Calculated properties

gaseous TaMe4, name: tetramethyltantalum
functional: ωB97M-V//ωB97X-D3(BJ)
remark: not checked against measurements; a structure keeps a stray imaginary mode
vertical ionisation energy (VIE): 6.12 eV
IP_ad: 5.71 eV
vertical electron affinity EA_v: 0.01 eV
EA_adiab: 0.19 eV

gaseous CrO2HEt, name: ethylhydridodioxochromium
functional: ωB97M-V//ωB97X-D3(BJ)
remark: not checked against measurements; the double hybrid and the other functionals disagree
vertical ionisation energy (VIE): 10.59 eV

gaseous CO(OH)2, name: carbonic acid
functional: B2GP-PLYP-D3(BJ)//ωB97X-D3(BJ)
vertical ionisation energy (VIE): 11.70 eV
IP_ad: 11.15 eV

gaseous WCp(NO), name: (cyclopentadienyl)(nitrosyl)tungsten
functional: ωB97M-V//ωB97X-D3(BJ)
remark: not checked against measurements; a ground state's spin is unsure; spin-contaminated
vertical ionisation energy (VIE): 6.68 eV
IP_ad: 6.54 eV
vertical electron affinity EA_v: 1.21 eV
EA_adiab: 1.39 eV